First-principles data

- hydroxylated monoclinic HfO2(-111), with 2.3 terminal OH and 2.3 bridging OH per nm², C atom (bonded to 3 H and C; one of 3 alike) of intact adsorbed tBuNH2, coverage 0.76 per nm²: HSE06 ΔSCF on r2SCAN+rVV10 geometries (remark: its lab check passed, but had no case like this) BE(C 1s) relative to E<sub>vac</sub> of the surface prior to adsorption (single-line experimental calibration) 290.20 eV
- amorphous SiO2 with 4.1 OH per nm², C atom (in C2H7O2Si; bonded to 3 H and Si) of the adsorbed product of the step O-SiMe(OMe)2* + H2O → O-SiMe(OH)(OMe)* + MeOH (earlier: SiMe(OMe)3 binds at O-H and loses OMe as MeOH), coverage 0.69 per nm²: PBEsol ΔSCF on r2SCAN+rVV10 geometries (remark: its lab check passed, but had no case like this; one small patch, and a learned potential made the glass; the surface is metastable, as it has a lower form; the product may have lower forms) BE(C 1s) relative to E<sub>vac</sub> of the surface prior to adsorption (single-line experimental calibration) 290.12 eV
- hydroxylated α-Al<sub>2</sub>O<sub>3</sub>(0001) surface with 15.3 bridging OH groups per nm², C atom (in a molecule with no bond to the surface; bonded to 3 C and Ru; one of 3 alike) of intact adsorbed (2,4-dimethylpentadienyl)(ethylcyclopentadienyl)ruthenium, surface concentration Γ = 0.73 nm⁻²: r2SCAN ΔSCF on r2SCAN+rVV10 geometries (remark: its lab check passed, but had no case like this) BE(C 1s) relative to E<sub>vac</sub> of the surface prior to adsorption (single-line experimental calibration) 289.40 eV